With ωB97M-V/SMD//B3LYP-D4 with no outer waters, we obtain for [Pt(C2H3N3)(H2O)3]²⁺(aq) (square planar, singlet, ligand bound by 1 ring N, protonated at ring N; ligand, in any protonation state: 1,2,4-triazole) a Pt–ligand Wiberg bond order (ring N donor) of 0.52, a smallest Wiberg bond order among the Pt–OH2 bonds of 0.31 and a greatest Pt–Ow Wiberg index among the water ligands of 0.38.